Simulation summary

r2SCAN+rVV10 predicts that wurtzite ZnO with Li on 4.17% of the cation sites and Y on 4.17% of the cation sites (stress-free, one quasi-random Zn44Li2Y2O48 cell) (remark: not checked against measurements) has a lattice parameter a of 3.248 angstrom and a c lattice parameter of 5.183 angstrom.

transition-state theory on ωB97M-V//r2SCAN+rVV10 predicts that the reaction O-H* + RuCp2 → O-Ru(C5H5)* + CpH (first ligand exchange) on α-cristobalite SiO$_2$(101) terminated by 4.9 non-geminal single silanol groups per nm² (1.63 nm² supercell) (remark: r2SCAN+rVV10 missed its lab check on barriers; the products lie above the transition state) has a log10 of the rate constant in s⁻¹ from the adsorbed state at 100 °C of -15.1, a log10 of the rate constant in s⁻¹ from the adsorbed state at 200 °C of -9.2, a log10 of the rate constant in s⁻¹ from the adsorbed state at 300 °C of -5.4 and a log10 of the rate constant in s⁻¹ from the adsorbed state at 400 °C of -2.8.

DFT (r2SCAN) predicts that GaAs (F-43m) with Be on 6.25% of the Ga sites (1.4×10²¹ cm⁻³) (periodic array of neutral dopants, at the undoped r2SCAN lattice, no spin-orbit coupling) (remark: not checked against measurements) has an E$_V$ − E$_F$ of 0.339 eV and a distance of the Fermi level below the bottom of the conduction band of 1.341 eV.

RPBE-D3//r2SCAN+rVV10 gives CO$_2$ on Si(100)(2×1) with a single OH and a single H on each dimer, the OH groups aligned on one side of the row (coverage 0.85 per nm², reacted: 1 of its O on 1 Si, its C on 1 Si, inserted into a surface bond, and in the surface 1 Si-Si bond opened) (remark: not checked against measurements; other products may be lower) an adsorption energy of the reacted state relative to the gas-phase molecule (negative if exothermic) of -0.24 eV.

B3LYP-D4/C-PCM predicts that the fourth intermediate in the aqueous cleavage of the Si-N bond of SiF3-N(SiH3)2 (a cluster model of silicon nitride) by HCl (3 further explicit waters, etchant at 1 mol/L, its parts already together, associative path; at this point: adduct) has a Si(central)–N(leaving) bond length of 2.010 angstrom.

LDA on r2SCAN+rVV10 geometries gives a free-standing (001) slab of polar orthorhombic (Pca21) Hf$_{0.5}$Zr$_{0.5}$O$_2$ with 12 cation layers (polarization axis c, Hf/Zr/Hf/Zr plane sequence, bare slab, positive and negative faces refer to the as-cut polarization) (remark: not checked against measurements) an energy of the parent bulk crystal relative to the bulk monoclinic (P21/c) phase of 43.9 meV per cation.

transition-state theory on PBEsol predicts that a single Cu adatom on one layer of pseudomorphic Co on Ru(0001) (remark: not checked against measurements; the added element's arrangement is assumed; only a scale, as the barrier is under 3 kT) has a k$_{hop}$ per path along the easiest direction (T = 100 °C) of 1.1e+11 s⁻¹, a k$_{hop}$ per path along the easiest direction (T = 250 °C) of 2.7e+11 s⁻¹ and a k$_{hop}$ per path along the easiest direction (T = 400 °C) of 4.3e+11 s⁻¹.

optB88-vdW//r2SCAN+rVV10 predicts that the reaction [C6H6N]* + MoO2Cl2 → Cl* + [C6H6N]MoO2Cl at a full inhibitor layer of aniline (bound by aniline + OH* → C6H6N* + H2O; 4.3 per nm²), less one molecule per cell, on amorphous InGaZnO4 with 6.9 OH per nm² (1.16 nm² cell) (remark: not checked against measurements; one patch of a glass that a learned potential made; the slab has a lower form) has a ΔE$_{rxn}$ (separated reactants → separated products) of 1.03 eV.

PBE0-D3(BJ)//ωB97X-D3(BJ) gives the gas-phase dissociative ionization e⁻ + SnMe(NH2)3 → Sn(NH2)3⁺ + CH3 + 2 e⁻ (remark: not checked against measurements; a structure keeps a stray imaginary mode) a minimum energy thermochemically required for the reaction at 0 K of 9.28 eV.

ωB97M-V/C-PCM//B3LYP-D4 predicts that the cleavage of the Si–O bond by H$_2$O$_2$ (O–O bond retained) in water for the Si(OH)$_3$-OSi(OH)$_3$ cluster model of SiO$_2$ (3 additional explicit water molecules, 1 M etchant, associative mechanism) (remark: this method missed its lab check) has a Gibbs energy change ΔG for forming the prereaction complex from the separated reactants at 25 °C of 7.1 kJ mol⁻¹, a Gibbs free energy of the first transition state (Si-O bond formation and H transfer) relative to the separated reactants at 25 °C of 77.0 kJ mol⁻¹, a G(first intermediate, adduct) − G(separated reactants) at 25 °C of 69.4 kJ mol⁻¹, a Gibbs energy ΔG of transition state 2 (transfer of hydrogen) relative to the infinitely separated reactants at 25 °C of 76.1 kJ mol⁻¹, a Gibbs free energy change from the separated reactants to the second intermediate, an adduct, at 25 °C of 71.9 kJ mol⁻¹ and a Gibbs free energy of TS3 (Si-O bond cleavage) relative to the separated reactants at 25 °C of 71.2 kJ mol⁻¹.

r2SCAN+rVV10//rev-vdW-DF2 gives SiH$_3$Br* → SiH$_3$* + Br* on W(110) (remark: not checked against measurements) a surface reaction energy ΔE, each adsorbate in its own cell of -1.10 eV.

LC-ωPBE-D3(BJ)/SMD//B3LYP-D4 predicts that the aqueous cleavage of the Ti-N bond of Ti(NH2)3-NHTi(NH2)3 (a cluster model of a nitrogen-rich nitride of Ti) by H2O2 (keeping its O-O bond) (1 M etchant, 3 more waters treated explicitly, bond from the metal to the incoming group forms first) (remark: this method missed its lab check; another path, with a much lower barrier, may be taken instead; the metal has fewer neighbors than in many solids, so may react far more easily than its film; the metal may hold too few waters; ωB97M-V's barriers on metals are below measured ones; forms with a further bridge, which can be much lower, were left out) has a ΔG‡ at 25 °C (maximum rise in G from the reactants or any prior minimum) of 45.8 kJ mol⁻¹ and a per-bond log10 TST rate (rate in s⁻¹) for 1 M etchant at T = 25 °C of 4.8.

DD-PBE0 on HSE06 geometries predicts that a native zirconium interstitial in baddeleyite (zirconium oxide) (charge -1, spin 1/2, about C1 symmetry, nucleus: Zr with 6 O at 2.13 to 2.48 Å and 2 Zr at 2.63 to 2.67 Å, part of the defect, 2.67 Å from the atom with the most spin) (remark: hardly checked against measurements for such a metal; much of the isotropic part may be the PAW potential's error; the isotropic part is numerically unsure by about 3 MHz; the orbital term is left out, and may be large; the isotropic part lacks core polarization) has an isotropic ⁹¹Zr HFCC of -71.3 MHz.

LAK on r2SCAN geometries predicts that an O atom (neighbours Ga at 1.83 Å (which has 4 O), Zn at 1.94 Å (4 O), Zn at 2.02 Å (4 O); 3.4 Å from the defect) at an O vacancy (charge 0; the missing O was bonded to 1 Ga and 3 Zn; nearest metals Ga at 1.6 Å, Zn at 1.8 Å, Zn at 2.5 Å, Zn at 2.7 Å and Ga at 3.6 Å) in amorphous GaZnO_x (Ga/Zn = 1/1) (remark: such values missed their lab check; a learned potential made the glass) has a ¹⁷O quadrupole coupling constant (C_Q) of 3.42 MHz and an electric-field-gradient (EFG) asymmetry η of 0.58.

RPBE//r2SCAN+rVV10 predicts that the removal of one surface atom as CuO(g) on Cu(111) slab, initially bare, with O surface coverage of 4.6 atoms per square nanometre (0.66 nm² supercell) (remark: not checked against measurements; an upper bound) has a removal energy at the easiest site found, with any ligands taken from the surface of 4.09 eV.

rev-vdW-DF2 predicts that the reaction Ti(N(CH3)2)(Cp)* → Ti(N(CH3)2)* + (Cp)* on Si-terminated TiSi(210) (axes b < c < a) has a TS Ti···C distance (bond cleavage) of 3.43 angstrom, a ν‡ (magnitude of the imaginary frequency, fixed slab) of 60 1/cm, a net charge on the adsorbate at the saddle point (Bader partitioning) of -0.09 e and a ZPE correction to E$_a$,fwd of -0.08 eV.